DFT results

Formula; Space group; Functional; Result
Al₃Fe₂; I4/mmm, #139; OFR2; formation energy -0.30 eV/atom
InCu₂Th₂; P4/mbm, #127; r²SCAN; calculated band gap 0.00 eV
Cu₅Pd₆Ta; Cmmm, #65; r²SCAN; volume 13.7 Å³/atom
GaInAu₂ (100); P2₁/m, #11; r²SCAN; surface energy 0.59 J/m2